[r²SCAN+rVV10] Mo(110)-(2×1)-O surface (0.5 ML, threefold hollow sites), reaction H2O → OH* + H* (dissociative adsorption), A = 1.12 nm² per surface cell: TS bond length of the H–O bond that is cleaved = 1.18 Å, lower-bound estimate of the transition structure's imaginary frequency = 976 cm⁻¹